Calculated properties

4H-SiC(0001), with one OH on each top Si atom, reaction O-H* + Ru(PhEt)(Et-chd) → O-Ru(PhEt)(Et-chd·H)* (Ru(PhEt)(Et-chd) = (1-ethyl-1,4-cyclohexadiene)(ethylbenzene)ruthenium), 0.98 nm² cell, gas at 10 Pa; transition-state theory on optB88-vdW//r2SCAN+rVV10 (remark: r2SCAN+rVV10 missed its lab check on sticking probabilities; a lower path may exist; crowded by its periodic images; on the hexagonally stacked one of this polytype's two terraces; the product can fall back, so it assumes a further step that takes 1 s); common logarithm of the net per-site reaction rate in s⁻¹ at 150 °C, competition from other reactions ignored -17.3; common logarithm of the net per-site reaction rate in s⁻¹ at 250 °C, competition from other reactions ignored -16.9; common logarithm of the net per-site reaction rate in s⁻¹ at 350 °C, competition from other reactions ignored -16.6; common logarithm of the net per-site reaction rate in s⁻¹ at 450 °C, competition from other reactions ignored -16.4
bare Cu(111) slab, reaction [C3H7O]* + HfCp(NMe2)3 → NMe2* + [C3H7O]Hf(C5H5)(NMe2)2 (HfCp(NMe2)3 = (cyclopentadienyl)tris(dimethylamido)hafnium) at a full inhibitor layer of isopropanol (bound by iPrOH → C3H7O* + ½ H2; 3.4 per nm²), 1.48 nm² cell; rev-vdW-DF2//r2SCAN+rVV10 (remark: not checked against measurements); ΔE_r for forming the adsorbed products from the non-interacting reactants -0.66 eV; ΔE_r for non-interacting reactants going to non-interacting products -0.05 eV
amorphous HfO2 with 6.7 OH per nm², reaction C2H6ClOSi* + H* → C2H7ClOSi at a full inhibitor layer of dichlorodimethylsilane (bound by SiMe2Cl2 + H* → SiC2H6Cl* + HCl; 3.3 per nm²), 1.19 nm² cell; transition-state theory on HSE06-D3(BJ)//r2SCAN+rVV10 (remark: r2SCAN+rVV10 missed its lab check on layers' densities and losses; one patch of a glass that a learned potential made; the loss may only thin the layer; the saddle may be that of another motion); common logarithm of the net per-site reaction rate in s⁻¹ at 150 °C, competition from other reactions ignored 0.3; common logarithm of the net per-site reaction rate in s⁻¹ at 250 °C, competition from other reactions ignored 4.0; common logarithm of the net per-site reaction rate in s⁻¹ at 350 °C, competition from other reactions ignored 6.4; common logarithm of the net per-site reaction rate in s⁻¹ at 450 °C, competition from other reactions ignored 8.0
m-ZrO2(-111), hydroxylated with 4.5 μ2-OH per nm², bearing the product of O-H* + MoOF4 → O-MoOF3* + HF, reaction MoOF3* + H2 → MoHOF2* + HF, 1.33 nm² cell; optB88-vdW//r2SCAN+rVV10 (remark: not checked against measurements); ΔE_r for forming the adsorbed products from the non-interacting reactants 1.05 eV; ΔE_r for non-interacting reactants going to non-interacting products 1.48 eV; energy of desorption of the volatile product 0.43 eV